First-principles data

Within DFT-PBEsol, Ge2SiSn in P-4m2 is found to have an average volume per atom of 24.6 Å^3/atom.
Within DFT-PBEsol, As2BaPd2 in P2/m is found to have a cell length a of 4.342 angstrom, a b-axis lattice constant of 4.342 angstrom and a c of 5.606 angstrom.
A neutral Se vacancy (VSe) in a sheet of hafnium diselenide (36-atom cell, Hf-rich) was studied in DFT-PBEsol (remark: doubtful), where its defect formation energy equals 0.97 eV.
Within DFT-r2SCAN, orthorhombic copper germanium selenide (010) (17.8 Å film) (remark: doubtful) is found to have a density of states N(E) averaged over approximately EF ± 0.2 eV of 0.129 states/eV per atom.
FePd3 in Pmmm was studied in MACE-MPA-0 (machine-learned potential), where its lowest optical-branch frequency at the BZ center (negative for an imaginary mode) equals 97.60 cm^-1.
Within DFT-r2SCAN, the (001) surface of FeB-type TiSi in Pnma (10.0 Å film) is found to have a surface formation energy of 2.58 J/m^2.
Within CHGNet 0.3.0 (machine-learned potential), FeNiHf2O6 in R3 is found to have a Hill shear modulus of 46.37 GPa, an E_Hill of 124.2 GPa, a c11 of 228.4 GPa, a c12 of 130.3 GPa, a c13 of 85.12 GPa and a c33 of 147.7 GPa.
The (100) surface of CaMnSi in P4/nmm (9.8 Å film) was studied in DFT-PBE, where its density of states N(E) averaged over approximately EF ± 0.2 eV equals 0.780 states/eV per atom, its spin polarisation in the vicinity of the Fermi level equals -17.82 % and its largest local magnetic moment (spin contribution) equals 2.529 μB.
Within MACE-MPA-0 (machine-learned potential), a substitutional Bi impurity at the Ge site (BiGe) (3-fold site) in CGe2Si2Sn in P3m1 (under -2% of biaxial strain in the (0001) plane (on the ordered crystal's own axes), 1 in 8) is found to have a substitutional energy of 1.10 eV.
C5Si6Sn in Pmm2 was studied in DFT-r2SCAN, where its b-axis lattice constant equals 10.38 angstrom, its c equals 4.549 angstrom, its density equals 3.957 g/cm^3, its average distance from each atom to its closest neighbor equals 1.960 angstrom and its average distance d_avg from Sn to the 4 nearest atoms equals 2.568 angstrom.
Within DFT-PBEsol, a substitutional Zn impurity at the Ga site (ZnGa) (site 2 of 2) in AlGaN2 in P3m1 (1 in 8) is found to have a substitutional energy of 2.40 eV.
Ba2BiSb2 (001) in Immm (10.0 Å film) was studied in DFT-PBE, where its WF equals 1.48 eV.
Ga6La2Mn in Fm-3m was studied in DFT-PBEsol, where its lowest optical-branch frequency at the BZ center (negative for an imaginary mode) equals 89.73 cm^-1.
A neutral Zr vacancy in Zr3TiC4 in Pm-3m (32-atom cell, from the pure elements) was studied in DFT (LDA) (remark: doubtful: it includes the strain energy of another functional's geometry), where its defect formation energy equals 9.79 eV.
β-tin silicon (001) (16.5 Å film) was studied in DFT-PBEsol, where its surface formation energy equals 1.18 J/m^2. As measured, Si (Fd-3m) has a surface energy of 1.24 J/m² (single crystal, solid-vapour).
Al3AsP2 in Cmc2_1 was studied in GFN1-xTB (tight binding), where its bulk modulus K equals 69 GPa.